Computed values

compound & case & method & remark & result \\
\hline
added Y atom in a-W$_{2}$N & relaxed from the largest voids, mean over sites & RPBE on r2SCAN geometries & the same calculation in r2SCAN missed its lab check; a learned potential made the glass; a lower path may be missing; the glass settled further at some sites; single hops understate the barrier to diffusion & barrier of the easiest single hop 2.22 eV; solution energy at the easiest hop's saddle (against bulk Y) 0.93 eV \\
diffusion of the interstitial H along the (211) twin boundary in θ-CuAl2 & - & RPBE & not checked against measurements & segregation energy from the same defect in bulk CuAl2 (negative if bound) -0.05 eV \\
reaction Ru(EtCp)2* → Ru(EtCp)* + (EtCp)* on Ru(0001) precovered with 5.0 H per nm² & 1.59 nm² cell & optB88-vdW//rev-vdW-DF2 & the same calculation in rev-vdW-DF2 missed its lab check on clean surfaces' barriers; the search may have missed a lower arrangement of the layer; a lower path, on which other bonds change too, may exist; the path may rise further; only an estimate, as no saddle converged & activation barrier from the adsorbed reactant 1.78 eV; energy of the transition state relative to the gas-phase reactant 0.33 eV \\
corundum (Al$_{2}$O$_{3}$) & diffusion of interstitial sulfur, path: the lowest for long-range travel, charge -2 & DFT-PBEsol & not checked against measurements & migration barrier 2.05 eV \\
pristine Si(100) in the p(2×2) asymmetric-dimer structure & band of the symmetric C-H stretch of CH3 bonded to N (the higher in wavenumber of 2 such; one mode per cell) at the reacting site after the step Hf(NEtMe)4 → Hf(NEtMe)3* + NEtMe*, 1.2 nm² cell & rev-vdW-DF2 & the product may have lower forms & harmonic wavenumber 2901 cm-1 \\
Sc in place of one Si atom 1.5 Å below the Si-terminated CoSi2(111) surface & - & RPBE on rescaled rev-vdW-DF2 geometries & the same calculation in rev-vdW-DF2 missed its lab check on pure metals; the thin clean slab is slightly more stable with its upper planes slid & substitution energy (Sc taken from solid Sc, Si returned to solid Si) 0.43 eV; segregation energy (from the like site 6.1 Å deep, negative if this site is favored) 0.01 eV \\
InGaZnO$_{4}$ in a low-density amorphous state at 5.24 g/cm³ & O atom (bonded to 1 Ga and 3 Zn; 2.94 Å from the defect) at an O vacancy holding one H (charge +1; as H on metal; the missing O was bonded to 1 In, 1 Ga and 1 Zn; nearest metals Zn at 1.8 Å, In at 2.0 Å, Ga at 2.8 Å, Zn at 3.0 Å and Zn at 3.3 Å) & HSE06 on r2SCAN geometries & such values missed their lab check; a learned potential made the glass; the structure isn't a minimum in HSE06 & quadrupole coupling C_Q of ¹⁷O 3.12 MHz \\
single Co atom on freestanding pristine graphene & - & r2SCAN+rVV10 & not checked against measurements; assumes that the spin changes freely & barrier to pass through the sheet from where it lands 7.87 eV \\
Mo_1 on Nb(110) & - & r2SCAN+rVV10 & - & distance to the nearest Nb atom (at its lowest site) 2.40 Å; height above the clean surface's outermost atom (at its lowest site) 1.63 Å; Bader charge (at its lowest site) -0.50 e; magnitude of its Hirshfeld spin moment (at its lowest site) 0.00 μB \\
neutral pyridine loss from gaseous SnF$_{4}$(py) upon electron attachment to give SnF$_{4}$⁻ & py: pyridine & r2SCAN-D4//ωB97X-D3(BJ) & not checked against measurements & thermochemical threshold energy at 0 K -1.19 eV \\
gas-phase reaction VMeCl3 → VCl3 + Me & - & a collision-limit estimate on ωB97M-V//PBE0-D3(BJ) & not checked against measurements; unsure, as CCSD(T) disagrees & log10 of an upper bound on the high-pressure rate constant in s⁻¹ (200 °C) 0.0; log10 of an upper bound on the high-pressure rate constant in s⁻¹ (300 °C) 3.1; log10 of an upper bound on the high-pressure rate constant in s⁻¹ (400 °C) 5.2 \\
loss of one Cl ligand from Al(CH$_{3}$CH(CH$_{2}$)CH$_{3}$)Cl$_{2}$* to form Al(CH$_{3}$CH(CH$_{2}$)CH$_{3}$)Cl* and Cl* on RuAl(100) with Al termination & - & harmonic transition-state theory on optB88-vdW//rev-vdW-DF2 & the same calculation in rev-vdW-DF2 missed its lab check on barriers & log10 of the forward rate constant in s⁻¹ (200 °C) 7.9; log10 of the forward rate constant in s⁻¹ (300 °C) 8.8; log10 of the forward rate constant in s⁻¹ (400 °C) 9.4; log10 of the backward rate constant in s⁻¹ (300 °C, per site at unit coverages) 12.0; log10 of the reaction probability per collision from the gas (300 °C) 0.0 \\
Fd-3m Si_(1−x)Al_x with x = 1.56% (7.7×10²⁰ substitutional Al atoms per cm³) & periodic array of neutral dopants, at the undoped r2SCAN lattice, no spin-orbit coupling & HSE06 on r2SCAN geometries & not checked against measurements & shift of the valence band edge on doping (aligned at the host's cores) 0.147 eV; spectral weight kept by the valence band edge 94 %; share of the valence band edge on Al 3.3 %; shift of the conduction band edge on doping (aligned at the host's cores) 0.051 eV; spectral weight kept by the conduction band edge 99 %; share of the conduction band edge on Al 1.0 % \\
bare Ag(111) substrate & ordered monolayer of the thiol C2H6S (R-SH → RS* + ½ H2, R = ethyl), 3.97 molecules per nm², 2 per cell & BEEF-vdW on rev-vdW-DF2 geometries & not checked against measurements; without the metal adatoms that real thiolates bind & reaction energy per molecule (from the uncoated surface and the gas, negative if favourable) -0.42 eV \\
fluorinated silica glass (SiOF) at 7 at.% F (simulated as Si$_{36}$F$_{8}$O$_{68}$) & one NO molecule, at one cell's lowest site, centred 2.82 Å from the nearest atom of the undisturbed glass, closest contact O to F 2.89 Å, at rest & r2SCAN+rVV10 & the glass is a bond-switching model; the search can miss sites where the gas takes an electron or reacts & Bader charge of the molecule 0.01 e; share of the free molecule's spin that stays on it 0.97; bond length in the molecule 1.164 Å; largest displacement of an atom of the glass 0.10 Å; strain energy of the glass 0.00 eV \\
CH$_{3}$CCH(ads) → CH$_{2}$CCH(ads) + H(ads) on hexagonal MoSi$_{2}$(10$\bar{1}$1) (Si termination) & - & rev-vdW-DF2 & not checked against measurements & reaction energy (each species adsorbed separately) -0.06 eV \\